According to LDA, a neutral missing calcium atom (VCa) in CaLaSe2 in I41/amd, No. 141 (32-atom cell, μ_i = μ_i(pure element)) (remark: doubtful: it includes the strain energy of another functional's geometry) has a defect formation enthalpy ΔH_f of 2.4 eV. According to r²SCAN, a neutral missing tellurium atom (VTe) (site 1 of 2) in Pb3SSeTe in P3m1, No. 156 (36-atom cell, μ_i = μ_i(pure element)) has a defect formation enthalpy ΔH_f of 2.2 eV. According to PBEsol, a neutral missing platinum atom (VPt) (site 4 of 4) in Ca2MgPt7P3 in I-4m2, No. 119 (26-atom cell, μ_i = μ_i(pure element)) has a defect formation enthalpy ΔH_f of 1.9 eV. At the r²SCAN level, a neutral missing molybdenum atom (VMo) (site 2 of 2) in molybdenum mononitride (MoN) in P63/mmc, No. 194 (supercell of 32 atoms, under nitrogen-rich conditions) shows a defect formation enthalpy ΔH_f of -1.0 eV. According to MS0, a neutral missing molybdenum atom (VMo) in WMoAl2 in P4mm, No. 99 (32-atom cell, μ_i = μ_i(pure element)) (remark: doubtful: it includes the strain energy of another functional's geometry) has a defect formation enthalpy ΔH_f of 3.4 eV. At the TM level, a neutral missing potassium atom (VK) in CsKNiC4N4 in C2/c, No. 15 (44-atom cell, μ_i = μ_i(pure element)) (remark: doubtful: it includes the strain energy of another functional's geometry) shows a defect formation enthalpy ΔH_f of 4.6 eV. According to MACE-MPA-0 (machine-learned potential), a neutral potassium-on-cesium antisite defect (KCs) in CsK2InCl6 in R3, No. 146 (40-atom cell, μ_i = μ_i(pure element)) has a defect formation enthalpy ΔH_f of 0.1 eV. At the r²SCAN+rVV10 level, a neutral Ni-on-Pt antisite (4-fold site) in La2Pt3NiGa4 in P-4m2 (30-atom cell, from the pure elements) shows a defect formation enthalpy ΔH_f of 1.1 eV. According to r²SCAN, a neutral missing platinum atom (VPt) (site 1 of 4) in Mn2Pt9Pd in P4/mmm, No. 123 (48-atom cell, μ_i = μ_i(pure element)) has a defect formation enthalpy ΔH_f of 1.5 eV. According to HSE06, a neutral Ta-on-W antisite in Zr2TaWC4 in P2/m (32-atom cell, from the pure elements) (remark: doubtful: it includes the strain energy of another functional's geometry) has a defect formation enthalpy ΔH_f of -1.9 eV. At the PBEsol level, a neutral missing niobium atom (VNb) (site 3 of 3) in Nb3CN2 in P-6m2, No. 187 (48-atom cell, μ_i = μ_i(pure element)) shows a defect formation enthalpy ΔH_f of 4.4 eV. At the r²SCAN level, a neutral missing yttrium atom (VY) in YScInAl in F-43m, No. 216 (32-atom cell, μ_i = μ_i(pure element)) shows a defect formation enthalpy ΔH_f of 1.0 eV. At the PBEsol level, a neutral Fe vacancy (next to 9 Fe and 3 Ni) in Fe2CoNi in Cm (36-atom cell, from the pure elements) shows a defect formation enthalpy ΔH_f of 1.7 eV. At the PET-OMat-S (machine-learned potential) level, a neutral Te vacancy (site 4 of 4) in Pb8STe7 in P-1 (32-atom cell, from the pure elements) shows a defect formation enthalpy ΔH_f of 1.8 eV. At the r²SCAN level, a neutral missing zinc atom (VZn) in Mg4Zn3 in P6/mmm, No. 191 (supercell of 42 atoms, under zinc-rich conditions) shows a defect formation enthalpy ΔH_f of 0.9 eV. At the r²SCAN level, a neutral copper-on-strontium antisite defect (CuSr) in SrCuBiS3 in Cmcm, No. 63 (36-atom cell, μ_i = μ_i(pure element)) shows a defect formation enthalpy ΔH_f of 5.8 eV. At the optB88-vdW level, a neutral missing magnesium atom (VMg) in MgZnSSe in P63mc, No. 186 (32-atom cell, μ_i = μ_i(pure element)) (remark: doubtful: it includes the strain energy of another functional's geometry) shows a defect formation enthalpy ΔH_f of 5.5 eV. At the r²SCAN level, a neutral missing oxygen atom (VO) (3-fold site) in TiCu3O4 in P2/m, No. 10 (32-atom cell, μ_i = μ_i(pure element)) shows a defect formation enthalpy ΔH_f of 4.6 eV. According to r²SCAN+SOC, a neutral missing germanium atom (VGe) (next to 1 Ge and 3 Si) in SnGeSi4 in P3m1, No. 156 (36-atom cell, μ_i = μ_i(pure element)) (remark: doubtful: it includes the strain energy of another functional's geometry) has a defect formation enthalpy ΔH_f of 0.9 eV. According to SCAN, a neutral missing niobium atom (VNb) in aluminum niobate (AlNbO4) in F-43m, No. 216 (24-atom cell, μ_i = μ_i(pure element)) (remark: doubtful: it includes the strain energy of another functional's geometry) has a defect formation enthalpy ΔH_f of 20.4 eV. At the MACE-MPA-0 (machine-learned potential) level, a neutral iron-on-nickel antisite defect (FeNi) (site 4 of 5) in MoFeNi14 in P4/mmm, No. 123 (32-atom cell, μ_i = μ_i(pure element)) shows a defect formation enthalpy ΔH_f of 0.2 eV. According to PBEsol, a neutral missing gold atom (VAu) in Sr2AuIn3 in Cm, No. 8 (24-atom cell, μ_i = μ_i(pure element)) has a defect formation enthalpy ΔH_f of 1.7 eV. According to HSE06, a neutral missing scandium atom (VSc) (site 2 of 6) in MgSc3N in P1, No. 1 (30-atom cell, μ_i = μ_i(pure element)) (remark: doubtful: it includes the strain energy of another functional's geometry) has a defect formation enthalpy ΔH_f of 3.0 eV. According to PBEsol, a neutral Ge vacancy (next to 5 Ge and 5 Mo) in TaMo3Ge7Si in Pm (24-atom cell, from the pure elements) has a defect formation enthalpy ΔH_f of 3.6 eV. According to PBEsol, a neutral missing tellurium atom (VTe) (site 2 of 2) in Co2PdNiTe6 in R3, No. 146 (30-atom cell, μ_i = μ_i(pure element)) has a defect formation enthalpy ΔH_f of 1.7 eV. At the MS1 level, a neutral selenium-on-lead antisite defect (SePb) (next to 2 S and 4 Te) in Pb5SSe2Te2 in Immm, No. 71 (30-atom cell, μ_i = μ_i(pure element)) (remark: doubtful: it includes the strain energy of another functional's geometry) shows a defect formation enthalpy ΔH_f of 1.4 eV. At the SevenNet-l3i5 (machine-learned potential) level, a neutral Mg vacancy in MgSc2HfN4 in P2/m (32-atom cell, from the pure elements) shows a defect formation enthalpy ΔH_f of 4.7 eV. At the HSE06 level, a neutral Si-on-Ti antisite in HfTi2SiO8 in P2/m (48-atom cell, from the pure elements) (remark: doubtful: it includes the strain energy of another functional's geometry) shows a defect formation enthalpy ΔH_f of 2.1 eV. At the HSE06 level, a neutral Mg-on-Pd antisite in Mg4PdAg2 in R-3m (28-atom cell, from the pure elements) (remark: doubtful: it includes the strain energy of another functional's geometry) shows a defect formation enthalpy ΔH_f of 1.9 eV. At the PBEsol level, neutral hydrogen at an interstitial site (H_i) in MgScRh4 in F-43m, No. 216 (24-atom cell, μ_i = μ_i(pure element)) shows a defect formation enthalpy ΔH_f of 0.0 eV. At the HSE06 level, a neutral missing zinc atom (VZn) (site 5 of 5) in CdZn7Se2Te6 in Pmm2, No. 25 (32-atom cell, μ_i = μ_i(pure element)) (remark: doubtful: it includes the strain energy of another functional's geometry) shows a defect formation enthalpy ΔH_f of 3.4 eV. At the SCAN level, a neutral missing bismuth atom (VBi) in Zr6TiBi2 in P31m, No. 157 (27-atom cell, μ_i = μ_i(pure element)) (remark: doubtful: it includes the strain energy of another functional's geometry) shows a defect formation enthalpy ΔH_f of 3.6 eV.